Computed values

beta-Ga2O3 (C2/m), Li on Ga's site next to a vacancy of O, charge -1, spin 1/2, on the O site with 3 Ga at a mean 1.91 Å and the Ga site with 6 O at a mean 2.00 Å, about C1 symmetry, nucleus: O with 4 Ga at 1.90 to 2.06 Å, 1.9 Å from the atom with the most spin by HSE (remark: this charge is never the stable one) -> isotropic ¹⁷O hyperfine coupling a -40.1 MHz, axial ¹⁷O hyperfine coupling b (A∥ = a + 2b) -8.09 MHz, quadrupole coupling eQVzz/h of ¹⁷O -2.17 MHz, field-gradient asymmetry η 0.02, net spin on the atom (in its Voronoi cell) 0.049 electrons, net s spin on the atom (in its PAW sphere) 0.005 electrons
the aqueous cleavage of the Si-N bond of Si(NH2)3-NH2 (a cluster model of silicon nitride) by HF, 2 further explicit waters, etchant at 1 mol/L, associative path by ωB97M-V/SMD//B3LYP-D4 (remark: this method missed its lab check; ωB97M-V's Si-N barriers are far below those from measured etch rates) -> gas-phase electronic part of the Gibbs energy barrier at 25 °C -4.2 kJ/mol, continuum solvation part of the Gibbs energy barrier at 25 °C 31.9 kJ/mol, zero-point part of the Gibbs energy barrier at 25 °C -10.3 kJ/mol, thermal enthalpy part of the Gibbs energy barrier at 25 °C 2.6 kJ/mol, entropic (-TΔS) part of the Gibbs energy barrier at 25 °C -5.7 kJ/mol
sixfold-coordinated site on the α-AlF$_{3}$ (01-12) surface, reaction Al(acnac)* + F* + Hacnac(g) → Al(acnac)2* + HF(g) (acnac = 4-iminopent-2-en-2-olate) at a top Al atom (originally bonded to 6 F), 1.92 nm² supercell by HSE06-D3(BJ)//r2SCAN+rVV10 (remark: not checked against measurements; a state may be metastable) -> reaction energy of the ligand's uptake 0.14 eV
initially bare monoclinic HfO2(-111), then modified (O replaced by 2 Br: 3.1 per nm²), recoil ejection of HfBr2 from the surface, kick along the outward normal to the group HfBr2 as a whole with ligands that it shared with its neighbours, which has 4 Hf-O and 3 Br-Hf bonds to the surface and whose Hf lies 2.50 Å below the highest atom, 1.31 nm² cell at 0 K by PBEsol on r2SCAN geometries (remark: not checked against measurements) -> frozen-atom removal energy (to take neutral HfBr2 far away with every atom frozen) 18.70 eV
Rh(110) slab with a single Nb-for-Rh substitution at 1.2 Å depth by r2SCAN+rVV10 on rescaled rev-vdW-DF2 geometries (remark: the same calculation in rev-vdW-DF2 missed its lab check on pure metals) -> substitution energy (Nb taken from solid Nb, Rh returned to solid Rh) -2.33 eV, segregation energy (from the like site 5.2 Å deep, negative if this site is favored) -0.31 eV
amorphous In-Ga mixed oxide with a molar In-to-Ga ratio of 1:5, Ga atom (neighbours O at 1.77, 1.87, 1.88 and 2.06 Å; nearest metal Ga at 2.95 Å; 2.31 Å from the defect) at an O vacancy (charge +2; the missing O was bonded to 1 In and 2 Ga; nearest metals Ga at 2.1 Å, Ga at 2.3 Å, In at 2.4 Å, Ga at 3.1 Å and Ga at 3.2 Å) by r²SCAN (remark: not checked against measurements; a learned potential made the glass; includes a lasting rearrangement of the glass; without the cell's charged background, about 0.2 eV higher per unit of positive charge; with the core hole its sign may differ) -> initial-state Ga 1s binding-energy shift (relative to its element's mean in the defect-free film) 0.18 eV, initial-state Ga 1s binding-energy shift (relative to the same atom without the defect) 0.68 eV
near-interfacial oxygen vacancy in the GeO$_{2}$/Ge(001) system, 0.6 Å into the amorphous GeO2 from interface 1, total charge 0, reaction: among the atoms of Ge-Ge + HCl, a step that breaks Ge-Ge and O-H and forms Ge-Cl, Ge-O, Ge-H and Ge-O by HSE (remark: one path at one site in one model; may include a change elsewhere in the stack; not checked against measurements) -> reaction energy (final less initial state) -1.68 eV
h-BN (P63/mmc), C on B's site next to a vacancy of N, at the measured lattice, charge -1, spin 1/2, about C1 symmetry, nucleus: B with 3 N at 1.42 to 1.47 Å, 2.42 Å from the atom with the most spin by r2SCAN on HSE06 geometries (remark: this charge is never the stable one) -> quadrupole coupling eQVzz/h of ¹¹B 3.70 MHz, net spin on the atom (in its Voronoi cell) 0.029 electrons
amorphous SiO$_{2}$ layer between (001)-oriented TaN electrodes with an additional 4.0 oxygen atoms per square nanometre, Si atom (bonded to 3 O at 1.65 to 1.70 Å and 1 Si at 2.41 Å; 1.2 Å from the defect's centre; 5.1 Å into the amorphous SiO2 from the electrode's outer plane) at an O vacancy (3.9 Å into the amorphous SiO2 from the electrode's outer plane) in a stack by r2SCAN ΔSCF (remark: atoms' shifts narrowly missed their lab check; one small model of the interface; the oxide's binding energies are probably too high) -> core-level Si 2p binding energy (from the Fermi level, calibrated to one measured line) 102.42 eV
amorphous In-Ga-Zn oxide (In:Ga:Zn = 1:3:6), O atom (bonded to 1 Ga and 2 Zn; 3.43 Å from the defect) at interstitial H (charge -1; as H on metal; nearest metals Zn at 1.7 Å, Zn at 1.7 Å, Zn at 3.1 Å, Zn at 3.1 Å and Zn at 3.3 Å) by r²SCAN (remark: such values missed their lab check; a learned potential made the glass; usually not the lowest form at this charge) -> quadrupole coupling C_Q of ¹⁷O 5.07 MHz, field-gradient asymmetry η 0.39
surface-hydroxylated anatase TiO$_{2}$(001) (4.7 OH_t/nm²), surface Ti atom (bonded to 5 O, and to Cl of the adsorbate; 1.6 Å below the adsorbate-free surface's top heavy atom; one of 3 alike) beside intact adsorbed HfCl4, θ = 0.78 nm⁻² by r2SCAN ΔSCF on r2SCAN+rVV10 geometries (remark: its lab check passed, but had no case like this; the real surface's full reconstruction is left out; its calibration, in a metal, may not carry over; less sure for a transition metal in a compound) -> core-level Ti 2p3/2 binding energy (from the vacuum level of the adsorbate-free surface, calibrated to one measured line) 463.32 eV
rearranged form of fluorinated α-Al2O3(1-102), with terminal F and bridging F, after adsorbing 4.9 HF per nm², removal of one surface atom as H2O(g), 1.22 nm² supercell by rev-vdW-DF2//r2SCAN+rVV10 (remark: not checked against measurements; a rebuilt layer, which a real surface needn't reach; an upper bound) -> removal energy (at the easiest site found, with any ligands taken from the surface) 1.94 eV
reaction Ni(iPr-amd)* → Ni* + iPr-amd* on Al-terminated NiAl(100), iPr-amd: N,N'-diisopropylacetamidinate by rev-vdW-DF2 (remark: this method missed its lab check; no saddle was found on the path) -> energy of the proposed path's top above the adsorbed reactant 0.74 eV
polar Pca2₁ phase of ZrO$_{2}$ with 3.12 cat.% Ca and 6.25 cat.% Nb, stress-free, one Zr$_{29}$Nb$_{2}$CaO$_{64}$ SQS, most favourable unconstrained ferroelectric reversal path identified in a cell of 32 f.u. by HSE06 on r2SCAN+rVV10 geometries -> calculated band gap (at the transition state) 4.80 eV
Sn segregant at the coincidence interface between Mo(110) and β-Si$_{3}$N$_{4}$(0001), 1 solute per 1.05 nm², 15:2 surface unit cell match, twist angle 19.5°, Si$_{3}$N$_{4}$ strain 3.6% and 1.5% by GGA-PBEsol (remark: the same calculation in r2SCAN missed its lab check; an idealized interface, with no sites tried inside the Si3N4; the fracture surfaces are metastable; the parted face has a broken bond, near which the guest sits; includes a transfer of charge that parted faces wouldn't have) -> Rice-Wang change in the work of separation per solute atom (negative if embrittling) (solute on the Si3N4 fracture surface) -1.56 eV
amorphous Ga-Zn mixed oxide with a molar Ga-to-Zn ratio of 2:1, O atom (bonded to 1 Ga and 2 Zn; 3.13 Å from the defect) at an O vacancy (charge 0; the missing O was bonded to 2 Ga and 1 Zn; nearest metals Ga at 1.5 Å, Ga at 1.6 Å, Zn at 1.6 Å, Zn at 3.7 Å and Ga at 3.8 Å) by LAK on r2SCAN geometries (remark: such values missed their lab check; a learned potential made the glass; the sign means little, as η is near 1) -> quadrupole coupling C_Q of ¹⁷O -4.96 MHz
substitutional In on an Hf site near the amorphous HfO$_{2}$/amorphous In$_{2}$O$_{3}$ interface, 0.4 Å inside a-HfO$_{2}$ from interface #1, 6 oxygen neighbours, Fermi level at the amorphous In$_{2}$O$_{3}$ VBM, relative to bulk tetragonal In and hcp Hf by HSE (remark: one site in one model; a hybrid's energy for a metal is a doubtful reference; not checked against measurements) -> formation energy (charge +1) 5.49 eV, formation energy (charge 0) 7.35 eV
intermediate species in Ge–Si bond rupture through attack of OH⁻ on Ge(OH)F$_{2}$-SiH$_{3}$ (a molecular model of SiGe) in aqueous medium, 3 further explicit waters, etchant at 1 mol/L, associative path; at this point: adduct by ωB97M-V/SMD//B3LYP-D4 -> Ge-Si Wiberg bond order (bond to the leaving group) 0.91, intrinsic atomic orbital charge on the central Ge 1.38 e, intrinsic atomic orbital charge on the leaving Si 0.41 e
Mo(PF$_{3}$)* → Mo* + PF$_{3}$* on the Mo/N-terminated β-Mo$_{2}$N(001) surface by harmonic transition-state theory on r2SCAN+rVV10//rev-vdW-DF2 (remark: the same calculation in rev-vdW-DF2 missed its lab check on barriers; further bonds break past the saddle) -> log10 of the forward rate constant in s⁻¹ (200 °C) 9.0, log10 of the forward rate constant in s⁻¹ (300 °C) 9.8, log10 of the forward rate constant in s⁻¹ (400 °C) 10.4, log10 of the backward rate constant in s⁻¹ (300 °C, per site at unit coverages) 13.1
amorphous In-Ga-Zn oxide (In:Ga:Zn = 5:1:3), O atom (bonded to 2 In, 1 Ga and 1 Zn; 3.73 Å from the defect) at interstitial H (charge -1; as a hydroxyl; nearest metals In at 2.5 Å, In at 2.6 Å, In at 2.6 Å, Ga at 2.7 Å and Zn at 3.0 Å) by LAK on r2SCAN geometries (remark: such values missed their lab check; a learned potential made the glass; it may ionize in a larger cell; metals trap two of the electrons, and in HSE06 such forms are almost never as stable as charge +1) -> quadrupole coupling C_Q of ¹⁷O 2.36 MHz
4H-SiC, Ti-Be pair (TiSi–BeSi), 4H polytype, charge -1, spin 1/2, on the hexagonal site of Si and the quasi-cubic site of Si, about C1 symmetry, nucleus: Si with 4 C at 1.86 to 1.90 Å, 1.86 Å from the atom with the most spin, the 2nd highest in isotropic coupling's size of 3 such by DD-PBE0 on HSE06 geometries (remark: the isotropic part lacks core polarization) -> isotropic ²⁹Si hyperfine coupling a 23.2 MHz, axial ²⁹Si hyperfine coupling b (A∥ = a + 2b) 0.57 MHz
(10-10) surface of AlN with one NH$_{2}$ group on each outermost aluminum atom and one hydrogen atom on each outermost nitrogen atom, reaction N-H* + Ti(NMe2)4 → N-Ti(NMe2)3* + HNMe2 (first ligand exchange), cell area 0.93 nm² by r2SCAN+rVV10 -> highest occupied level of the slab (before the step, relative to vacuum) -5.28 eV, lowest unoccupied level of the slab (before the step, relative to vacuum) -1.14 eV
N diffusion along the coincidence interface of Rh(111) with Ta-terminated WC-type TaN(0001), matched at 16:13 surface cells, rotated by 13.9°, TaN strained by 1.5% and 1.5% by r²SCAN (remark: this method missed its lab check; an idealized interface) -> activation energy including any defect formation (along [-101]) 2.13 eV, activation energy including any defect formation (along [1-21]) 2.13 eV, activation energy in the easiest direction minus the bulk's 0.90 eV, activation energy in the easiest direction minus the bulk's, plus the segregation energy -1.44 eV
a-SiO$_{2}$ bearing 4.1 Si–CH$_{3}$ groups per nm², one impact of a neutral 25 eV H atom, incident along the normal, aimed at a point 0.1 Å from the highest Si atom, on a line that passes 1.28 Å from H 1.7 Å above the top and 1.40 Å from C 0.8 Å above the top, slab at 0 K, at the moment of the greatest force on the projectile by r2SCAN+rVV10 on r2SCAN geometries (remark: not checked against measurements; the pseudopotentials make the closest collision's repulsion too low; one trajectory, not a mean; a learned potential made the glass) -> potential energy (relative to the slab at rest and the projectile far away) 23.43 eV